Simulation summary

compound  space group  case  method  remark  result
MgCd3Zn2Se6  Cm  -0.5% biaxial strain in the (001) plane  PET-OMat-S (machine-learned potential)  -  mean atomic volume 27.1 Å³/atom
ordered Al0.25Ga0.75Te0.25Se0.25S0.5  P1  P1 ordered phase, 50% dissimilar pairs  LDA  doubtful  electron effective mass m* 0.21 mₑ
CsBH2F2  P-4m2  Pmm2 ordered phase, 0% dissimilar pairs  r2SCAN  -  calculated bandgap energy 6.24 eV
Ge8SiC7  P3m1  under 1 GPa  LDA+SOC  -  N(E) within ~0.4 eV of E_F 0.244 states/eV per atom
CsVCl6  F-43m  -  RS-DDH  -  calculated bandgap energy 3.60 eV
TiV2AlC2  P63/mmc  -  LDA  -  N(E) within ~0.4 eV of E_F 0.431 states/eV per atom
La4In5O13  Pbam  -  r2SCAN  -  K_0 145 GPa
Ag2Al  Pmmn  (001)-plane biaxial strain: -1.5%  HSEsol  -  N(E) within ~0.2 eV of E_F 0.291 states/eV per atom
Al4BN4P  R3m  -  rSCAN  -  N(E) within ~0.2 eV of E_F 0.126 states/eV per atom
TiOsFeAl  F-43m  (001)-plane biaxial strain: +3.6%  PBEsol  -  mass density 9.780 g/cm³; avg. NN distance r_NN 2.608 angstrom; minimum first-shell distance around Os 2.608 angstrom; maximum distance from Os to its first-shell neighbors 2.608 angstrom; relative change in the (001) interplanar spacing -3.054 %
Na2ZnMnCl6  R3  -  DD-r2SCANH  -  net magnetization 0.50 μB per atom
Cu4PbSiS4Se2  Cm  (001)-plane biaxial strain: -3.6%  PBEsol  -  N(E) within ~0.4 eV of E_F 0.325 states/eV per atom; strain energy 18.66 meV/atom; mean in-plane stress (negative in compression) -4.169 GPa
Ti2MoGa2  P4/mbm  -  optB88-vdW  doubtful: it includes the strain energy of another functional's geometry  ΔE_f -0.32 eV/atom
Au4Ag2Cd3  C2/m  (010)-plane biaxial strain: -0.8%  r2SCAN  -  N(E) within ~0.2 eV of E_F 0.291 states/eV per atom; strain energy 1.092 meV/atom; mean in-plane stress (negative in compression) -1.121 GPa
γ′-Ni3Al  Pm-3m  -1% biaxial strain in the (001) plane  EAM (force field)  -  mean atomic volume 10.9 Å³/atom
WNi2  I4/mmm  -  PBEsol  -  ΔE_f -0.04 eV/atom